First-principles data

## K2PdAs2 (space group Cmcm)
HSEsol results
energy of formation: -0.6 eV/atom

## Ta13Sn3 (space group Fm-3)
DFT (PBE) results
energy of formation: -0.1 eV/atom

## lutetia (space group P$\bar{4}$m2)
DFT (r2SCAN) results
density: 9.03 g/cm³
cohesive energy: 6.98 eV/atom
experiment: Lu2O3 (Ia-3): density = 9.41 g/cm³

## OsGaAl$_{2}$ (space group P4$_{2}$/mnm), spin-unpolarized
DFT (PBE) results
energy of formation: -0.4 eV/atom

## LiCuFeF6 (space group P2), transition: Curie
PBE+U linear response, mean field results
mean-field Curie temperature by linear response: 154 K

## monoclinic bismuth(III) oxide, spin-unpolarized
DFT (r2SCAN) results
computed band gap: 2.8 eV
experiment: Bi2O3 (α, monoclinic, P21/c): band gap = 2.8 eV

## Cs$_{6}$O$_{2}$IBr (space group P$\bar{6}$m2)
r2SCAN+rVV10 results
density: 4.59 g/cm³
energy above competing phases: 3 meV/atom
cohesive energy: 2.87 eV/atom

## Co$_{9}$NiH$_{2}$ (space group P4/m)
DFT (r2SCAN) results
energy of formation: 0.1 eV/atom

## RbLiMn$_{2}$P$_{2}$ (space group P4/nmm)
r2SCAN+rVV10 results
energy of formation: -0.7 eV/atom

## CsTlY$_{2}$Te$_{4}$ (space group P2/m)
hybrid DFT (HSE06) results
computed band gap: 1.9 eV

## MgIrBe (space group Pnma)
DFT (PBE) results
energy of formation: -0.4 eV/atom

## K2OsTaO6 (space group Fm-3m)
DFT (r2SCAN) results
volume: 12 Å³/atom

## TlHgSbTe$_{3}$ (space group Cmcm)
r2SCAN+rVV10 results
net moment: 0.0 μB/atom

## ferric oxychloride (space group Pmn2$_{1}$)
r2SCAN+U results
density: 3.07 g/cm³
energy above competing phases: 68 meV/atom
experiment: FeOCl (Pmmn): density = 3.606 g/cm³ (single crystal, X-ray density)

## Pb7S2I3Br7 (space group Pm)
DFT (PBE) results
net moment: 0.0 μB/atom

## Rb$_{2}$OsTaO$_{6}$ (space group Imma)
r2SCAN+rVV10 results
energy of formation: -2.1 eV/atom